Simulation summary

Q: What does HSE with exact exchange tuned to Koopmans' condition for each design give for an excess hole in strained rutile-structured SnO2 (ε = +0.7%, 0%)?
A: The polaron self-trapping energy is 0.287 eV, the activation energy for hopping is 0.340 eV, the optical ionization energy is 1.70 eV and the residual energy after hole removal is 0.000 eV.

Q: What does r2SCAN meta-GGA give for PdCuZn2 in Fm-3m?
A: The volume per atom is 13.3 Å³/atom.

Task: estimate the HSE06, with the vacuum from r2SCAN+rVV10 result for the TlPb2O2Br (100) surface in P21/m.
Answer: IP (HSE06) 4.84 eV and HSE06 electron affinity of the most stable surface 2.59 eV

Task: estimate the DFT (PBEsol) result for InSb with one Tl atom knocked off its site.
Answer: formation energy of the Frenkel defect 2.28 eV

Task: estimate the DFT code (PBEsol) result for Si: the Si(001) surface with 2 As and 4 H added, structure 5d7c55.
Answer: relative energy (starting structure = 0) -2.19 eV

Q: What does r2SCAN meta-GGA give for CuScSe2 in P63mc?
A: The ρ_calc is 5.29 g/cm^3, the formation energy with respect to competing phases is 14 meV/atom and the atomisation energy per atom is 4.52 eV per atom.
As measured, CuScSe2 (trigonal, P-3) has a density of 5.39 g/cm³ (X-ray).

Task: estimate the r2SCAN meta-GGA result for Pd5SnP in P4/mmm.
Answer: magnetic moment 0.00 Bohr magnetons per atom

Task: estimate the HSE06 hybrid DFT result for CsBaBr3 in R3c.
Answer: calculated bandgap energy 5.64 eV

Q: What does VASP (PBEsol with hybrid band edges) give for a crystal of InP grown at anion share 0.48 and a temperature of 1000 °C, with zinc doping of 10^16.72 per cm³?
A: The log10 of the hole concentration in cm⁻³ is 16.70, the acceptor transition level relative to the VBM is 0.0341 eV and the dopant chemical potential relative to saturation is -1.03 eV.

Q: What does r2SCAN+rVV10 give for the YAlF6 (10-11) surface in R-3?
A: The specific surface energy is 1.09 J/m^2.

Q: What does r2SCAN meta-GGA give for Li2NiSi3 in P63/mmc?
A: The ρ_calc is 3.28 g/cm^3, the formation energy with respect to competing phases is -11 meV/atom, the atomisation energy per atom is 3.98 eV per atom and the DOS at the Fermi level is 0.13 per eV per atom.

Task: estimate the r2SCAN+rVV10 result for the ThAuAl (11-20) surface in P-62m.
Answer: specific surface energy 1.52 J/m^2

Task: estimate the VASP (RPBE) result for the Pt3Sn overlayer on Re(0001) (+1.5% strain, 180 °C).
Answer: minimum exchange energy with the second layer 1.09 eV, frequency of the M–CO stretching mode for atop-bound CO 432 cm-1, T_desorption 212 K and fractional coverage of CO 0.00 ML

Q: What does r2SCAN+rVV10 give for BaAu2O4 in Cmmm?
A: The E_f is -1.15 eV per atom.

Task: estimate the r2SCAN+rVV10 result for YSeCl in Pmmn.
Answer: ρ_calc 3.94 g/cm^3, formation energy with respect to competing phases 7 meV/atom and atomisation energy per atom 5.20 eV per atom

Q: What does our DFT code (PBEsol) give for structure 513591 of AlN in the −1 charge state after incorporation of 1 B, 1 Sc and 1 H and removal of 2 Al?
A: The relative energy (starting structure = 0) is -2.02 eV.